## ZnBi2MnO6 [R3, no. 146], Hg at the Zn position, 1 of 4 replaced
TASK results
net spin moment of the cell: 12 μB
largest spin moment on one atom: 3.085 μB

## La3FeO6 [Cmc21, no. 36], N at the O position (site 3 of 4), 4.17% N substitution
LDA results
net spin moment of the cell: 19 μB
largest spin moment on one atom: 3.896 μB